crystal, symmetry, method, average distance from the Cl site to its 3 nearest neighbors [Å]
MgSn2Cl6, "C2/m, monoclinic", r²SCAN+rVV10, 2.761